Crystal	Symmetry	System	Functional	Remark	Result
gaseous AsO2F⁻	-	doublet, anion of: fluorodioxoarsenic	ωB97X-D3(BJ)	-	zero-point vibrational energy (ZPVE) 0.199 eV
a-SiO2 with an OH site density of 4.1 sites/nm²	-	reaction O-H* + Hf(MeCp)2Me(OMe) → O-Hf(MeCp)2(OMe)* + CH4 (Hf(MeCp)2Me(OMe) = methoxo(methyl)bis(methylcyclopentadienyl)hafnium) at a full inhibitor layer of (dimethylamino)trimethylsilane (bound by SiMe3(NMe2) + H* → SiC3H9* + C2H7N; 2.8 per nm²), less one molecule per cell,, 1.45 nm² supercell, gas pressure 10 Pa	transition-state theory on r²SCAN+rVV10	not checked against measurements; one patch of a glass that a learned potential made; the slab has a lower form; with estimated vibrations	log₁₀ of the net reaction rate per surface site (s⁻¹) at 150 °C, side reactions ignored -7.5; log₁₀ of the net reaction rate per surface site (s⁻¹) at 250 °C, side reactions ignored -6.8; log₁₀ of the net reaction rate per surface site (s⁻¹) at 350 °C, side reactions ignored -6.3
a-HfO2 with an OH site density of 6.7 sites/nm²	-	reaction O-[C3H7Cl2Si]* + HfCp(NMe2)3 → O-Hf(C5H5)(NMe2)2* + [C3H7Cl2Si]NMe2 (HfCp(NMe2)3 = (cyclopentadienyl)tris(dimethylamido)hafnium) at a full inhibitor layer of trichloro(propyl)silane (bound by Si(nPr)Cl3 + H* → SiC3H7Cl2* + HCl; 2.5 per nm²), 1.19 nm² surface unit cell	r²SCAN+rVV10	not checked against measurements; from a constrained structure, not a true saddle; one patch of a glass that a learned potential made	saddle-point energy relative to the isolated reactants 2.85 eV; activation barrier relative to the adsorbed state 3.63 eV
amorphous In-Ga-Zn-O (In:Ga:Zn = 3:1:1)	-	In atom (bonded to 5 O; 3.63 Å from the defect) at interstitial H (charge -1; as a hydroxyl; nearest metals In at 2.7 Å, In at 2.7 Å, In at 2.9 Å, In at 3.0 Å and Ga at 3.0 Å)	r²SCAN	such values missed their lab check, which had only other elements; a learned potential made the glass; metals trap two of the electrons, and in HSE06 such forms are almost never as stable as charge +1	¹¹⁵In C_Q -226 MHz; asymmetry ηQ of the quadrupole coupling tensor 0.25
migration of the F atom from a deeper site toward the Si-terminated (111) surface of CoSi2	-	most weakly bound atom of a 10.1 atoms/nm² F adlayer (5 per cell), the rest remaining adsorbed, from its most stable site at a depth of 2.58–5.16 Å to its most stable subsurface site within 2.58 Å of the surface	rev-vdW-DF2 + harmonic transition-state theory	not checked against measurements; the thin clean slab is slightly more stable with its upper planes slid	decadic logarithm of the 200 °C rate coefficient in s⁻¹ 7.9; decadic logarithm of the 300 °C rate coefficient in s⁻¹ 8.8; decadic logarithm of the 400 °C rate coefficient in s⁻¹ 9.4
amorphous In-Ga-Zn oxide (In:Ga:Zn = 2:1:2)	-	O atom (bonded to 2 In and 1 Zn; 3.39 Å from the defect) at an O vacancy (charge +2; the missing O was bonded to 3 In; nearest metals In at 2.5 Å, In at 2.5 Å, In at 2.5 Å, In at 3.3 Å and Zn at 3.4 Å)	LAK on r²SCAN geometries	such values missed their lab check; a learned potential made the glass; includes a lasting rearrangement of the glass	¹⁷O quadrupolar coupling constant C_Q -2.92 MHz
SiH3N(CH3)2* fragmentation step giving N(CH3)2* + SiH3* on an Mo(110) slab	-	-	harmonic transition-state theory on RPBE//rev-vdW-DF2	it probably has a faster way to split	base-10 logarithm of the forward reaction rate constant in s⁻¹ at 200 °C 9.3; base-10 logarithm of the forward reaction rate constant in s⁻¹ at 300 °C 10.1; base-10 logarithm of the forward reaction rate constant in s⁻¹ at 400 °C 10.6; log10 of the reverse rate constant in s⁻¹ at 300 °C, per site at unit coverages 6.8; log10 of the probability of reaction per surface impingement from the gas at 300 °C 0.0
non-crystalline InGaZnO4 formed by cooling at 3 kelvin per picosecond	-	O atom (bonded to 2 In and 1 Zn; 2.37 Å from the defect) at an O vacancy holding one H (charge +1; as H on metal; the missing O was bonded to 2 In, 1 Ga and 1 Zn; nearest metals Ga at 1.6 Å, Zn at 2.0 Å, In at 2.2 Å, In at 2.6 Å and Zn at 3.3 Å)	HSE06 on r²SCAN geometries	such values missed their lab check; a learned potential made the glass	¹⁷O quadrupolar coupling constant C_Q 6.76 MHz
hcp Ru (10-10) facet carrying one N adatom per cell	-	slab cut with the second layer 0.78 Å beneath the top one, 92 Å² in-plane cell	r²SCAN + Boltzmann transport	this method missed its lab check	fraction of drift momentum lost in surface scattering, 1 - p (0 if specular) 0.726; thickness-normalized surface resistivity contribution, Δρ·t per surface, thick film, current-direction average 4.91 μΩ cm nm; thickness-normalized surface resistivity contribution, Δρ·t per surface, thick film, [1-210] current direction 6.30 μΩ cm nm; thickness-normalized surface resistivity contribution, Δρ·t per surface, thick film, [0001] current direction 3.52 μΩ cm nm; effective diffuse-scattering area per defect 25.1 Å²; ρt (defective) − ρt (clean), scaled to an areal defect density of 1 nm⁻² 1.70 μΩ cm nm
MeOH adsorbed on bare rutile TiO2(110)	-	associative (non-dissociative) adsorption at 0.87 nm⁻²	rev-vdW-DF2//r²SCAN+rVV10	depends on the slab's thickness	adsorption energy (negative if bound) -1.21 eV
rupture of the Zr–N linkage of Zr(OH)3-NH2, a molecular model of the oxidised zirconium nitride surface, by the F⁻ anion in aqueous medium	-	with 3 extra explicit water molecules and 1 M etchant, route where the new group first attaches to the metal	LC-ωPBE-D3(BJ)/SMD//B3LYP-D4	this method missed its lab check; the metal has fewer neighbors than in many solids, so may react far more easily than its film; the metal may hold too few waters; ωB97M-V's barriers on metals are below measured ones	Gibbs free energy barrier at 25 °C (largest rise from the reactants or any preceding minimum) 40.6 kJ/mol; log10 of the pseudo-first-order Eyring rate constant per bond in s⁻¹ at 25 °C and 1 mol/L etchant 5.7
elemental silicon (Si)	-	Ge_{Si}–H_{i} complex, net magnetization 1 μB (q = 0), 0 μB (q = -1), metastable geometry for q = 0	DD-r²SCAN + one-dimensional multiphonon theory with HSE06 coupling	one charge is never the lowest (negative U); from an extrapolated curve; other routes probably dominate; near or past the s-wave limit, so it only shows fast capture; such values missed their lab check badly, and real capture can be far faster	hole capture cross section by direct multiphonon emission at 300 K for the defect in charge state -1 4.4e-16 cm²
HfSiO4	I41/amd	interstitial H, net spin 1 μB at charge 0 and 0 μB at charge -1	r²SCAN	one charge is never the lowest (negative U); one vibration describes it poorly; such values missed their lab check	Huang–Rhys factor in charge state 0, starting from the geometry of charge state -1 42; effective mode energy in charge state 0, one-dimensional 0/-1 configuration coordinate 39 meV; Huang–Rhys factor in charge state -1, starting from the geometry of charge state 0 47; effective mode energy in charge state -1, one-dimensional 0/-1 configuration coordinate 48 meV; spectral width of the emission at T = 0 K (h⁺ capture, initial q = -1) 0.60 eV
tetragonal copper dialuminide (CuAl2)	I4/mcm, No. 140	S at a vacancy trap on the Al sublattice, S coordinated by 4 Al and 2 Cu	PBEsol on rescaled r²SCAN geometries	not checked against measurements	interstitial S–vacancy binding energy without zero-point correction (positive = attractive) 1.50 eV; energy released when the vacancy captures an interstitial S atom (positive if exothermic, with r²SCAN zero-point correction) 1.51 eV
gaseous PbF3⁺	-	singlet, cation of: lead trifluoride	ωB97X-D3(BJ)	-	zero-point vibrational energy (ZPVE) 0.141 eV
the aqueous cleavage of the Ge-O bond of GeCl2(OH)-OGeH3 (a cluster model of GeO2) by HF2⁻	-	3 further explicit waters, etchant at 1 mol/L, an alternative to the lowest path found, associative path	LC-ωPBE-D3(BJ)/SMD//B3LYP-D4	this method missed its lab check	Gibbs free energy barrier at 25 °C (largest rise from the reactants or any preceding minimum) 41.2 kJ/mol
As2Se3	C2/m	Cl on Se's site, on the 4i site with 3 As neighbours at a mean 2.62 Å, with the pure elements as reservoirs	r²SCAN+rVV10 with HSE06 band edges	not checked against measurements	defect formation enthalpy with the Fermi energy at midgap -0.62 eV; most stable charge state with the Fermi level at midgap 1 e
solid In(C5H6ClO2)3 (C5H6ClO2 has SMILES CC(=O)C(Cl)=C(C)[O-])	-	molecular solid, C2/c, 2 f.u. per primitive cell, assumed isostructural with the iron analogue	rev-vdW-DF2	this method missed its lab check on differences between like compounds; this functional's sublimation energies depend on the pseudopotentials	magnitude of the static lattice energy (vibrations neglected) 159.1 kJ/mol; enthalpy of sublimation at 298 K, estimated as the static sublimation energy minus 2RT 154.2 kJ/mol; E_coh (relative to isolated molecules at the in-crystal geometry) 163.3 kJ/mol; ΔE_relax (isolated molecule, crystal geometry → optimized geometry) -4.2 kJ/mol
amorphous In-Ga-Zn-O (In:Ga:Zn = 3:1:2)	-	O atom (neighbours Zn at 1.95 Å (which has 4 O), In at 2.03 Å (5 O), In at 2.09 Å (5 O)), no defects, quench no. 4, restructured to lower energy, spectral broadening 1 eV, energy calibration based on the experimental peak position of ZnO	LAK with a full core hole on r²SCAN geometries	not checked against measurements; a learned potential made the glass	oxygen K-edge photoabsorption cross section at peak 1 of 4 0.87 Mb; O K-edge absorption cross section at the 2nd of 4 peaks 0.88 Mb; O K-edge absorption cross section at the 3rd of 4 peaks 0.48 Mb; O K-edge NEXAFS peak height (absolute cross section, 4th of 4 peaks) 0.47 Mb
gas-phase dissociation Mo(iPrCp)2H⁺ (rearranged) → Mo(iPrCp)H + iPrCp⁺ (rearranged)	-	-	ωB97M-V//ωB97X-D3(BJ)	not checked against measurements; a ground state's spin is unsure	0 K dissociation energy 6.26 eV
the aqueous cleavage of the In-O bond of In(OH)F(H2O)-OIn(OH)2(H2O) (a cluster model of In2O3) by HF2⁻	-	3 further explicit waters, etchant at 1 mol/L, a path on which the metal first binds the new group	r²SCAN-D4/SMD//B3LYP-D4	this method missed its lab check; includes the metal's uptake of water; the metal may hold too few waters; forms with a further bridge, which can be much lower, were left out	reactant-complex free energy at 25 °C, referenced to the free reactants -86.4 kJ/mol; ΔG(TS1) vs. separated reactants (In-F forms, In-O breaks, 25 °C) -51.4 kJ/mol; ΔG(INT) relative to isolated reactants (bond unbroken, new metal-bound group other than H₂O, T = 25 °C) -100.9 kJ/mol; free energy of the product complex with respect to the isolated reactants at 25 °C -63.1 kJ/mol
Ir(111) with a quarter monolayer of O adsorbed at fcc hollows in a (2×2) pattern	-	N atom (bonded to 3 H, and to Ir of the surface) of intact adsorbed NH3, adsorbed at a surface density of 0.98 × 10¹⁴ per cm²	r²SCAN+rVV10	-	bond distance R(N–H) 1.02 angstrom; bond length between adsorbate N and surface Ir 2.13 angstrom; height above the topmost non-hydrogen atom of the adsorbate-free surface 0.9 angstrom
titanium diboride	P6/mmm	copper at the boron position	optB86b-vdW on r²SCAN geometries	not checked against measurements; may not be converged with the cell's size	defect formation energy of dissolved Cu, chemical potentials fixed by bulk Cu and bulk B 3.61 eV
gas-phase reaction SiCl(CH3)3 + Si(OOH)(OSiH3)3 → Si(CH3)3(OOSi(OSiH3)3) + HCl	-	second reactant: a molecular model of a hydroperoxide; surface modeled: silica	ωB97X-D3(BJ)	-	bond length r(Si–Cl) (reactant 1, reacting bond) 2.08 angstrom; Si–Cl Mayer bond order in the first reactant (reacting bond) 1.09; Si Hirshfeld charge (first reactant) 0.39 e; reacting H-O bond distance in reactant 2 0.97 angstrom; Mayer bond order (MBO) of the reactive H–O bond in the second reactant 0.96